Computed values

formula  symmetry  case  theory  remark  defect formation energy [eV]  expt.
trigonal In3As2Sb  P3m1  neutral As_Sb defect, 24-atom cell, from the pure elements  DFT (PBE)  doubtful: it includes the strain energy of another functional's geometry  -0.59  -
cubic Lu2O3 (lutetium oxide)  Ia-3  neutral V_Lu defect (site 2 of 2), 40-atom cell, O-rich  MACE-MPA-0 (machine-learned potential)  -  3.31  -
tetragonal CoNiSi4  P4/mmm  neutral V_Co defect, 24-atom cell, from the pure elements  DFT-LDA  doubtful: it includes the strain energy of another functional's geometry  3.20  -
orthorhombic TiMo2TaS8  Pmm2  neutral V_Mo defect (site 2 of 2), 24-atom cell, from the pure elements  DFT (r2SCAN)  doubtful: it includes the strain energy of another functional's geometry  5.59  -
Ge11Si  P1  neutral Ge vacancy (site 11 of 11), 24-atom cell, Si-rich  WC  doubtful: it includes the strain energy of another functional's geometry  2.46  -
trigonal BaSrIn4As4  P-3m1  neutral Ba_i defect, 30-atom cell, from the pure elements  PET-OMat-S (machine-learned potential)  -  -0.15  -
monoclinic GaAl4P5  Cm  neutral V_P defect (site 2 of 5), 30-atom cell, from the pure elements  DFT (PBE)  doubtful  3.56  -
B1 scandium antimonide  -  neutral Sc_Sb defect, 32-atom cell, Sb-rich  MACE-MPA-0 (machine-learned potential)  -  5.47  -
PdNb2S6  -  neutral S vacancy (site 2 of 3) in a sheet, 27-atom cell, from the pure elements  DFT (r2SCAN)  -  2.15  -
rhombohedral InGa3Al2N6  R3  neutral V_N defect (site 1 of 4), 24-atom cell, from the pure elements  DFT (r2SCAN)  doubtful: it includes the strain energy of another functional's geometry  4.69  -
TiNiSi4  R-3m  neutral Si vacancy (7-fold site), 24-atom cell, from the pure elements  WC  doubtful: it includes the strain energy of another functional's geometry  1.76  -
GeSb2Se4  R3m  neutral Se-on-Ge antisite, 28-atom cell, from the pure elements  optB88-vdW  doubtful: it includes the strain energy of another functional's geometry  1.44  -
ZrTiSn2S8  C2/m  neutral Sn interstitial, 24-atom cell, from the pure elements  DFT (PBEsol)  -  -0.84  -
NaCuO2  Cmcm  neutral O vacancy, 32-atom cell, from the pure elements  PBE+D4  doubtful: it includes the strain energy of another functional's geometry  2.01  -
diamond cubic silicon  Fd-3m  neutral V_Si defect, 32-atom cell, from the pure elements  DFT (PBEsol)  -  3.71  Si (Fd-3m): vacancy formation energy 4 eV (single crystal, approximate value, deduced from VH4 complex concentration, quenching of hydrogen-doped samples)
Cd2HgZnTe4  P3m1  neutral Cd-on-Zn antisite, 32-atom cell, from the pure elements  PET-MAD-S 1.6+D3(BJ) (machine-learned potential)  -  -0.10  -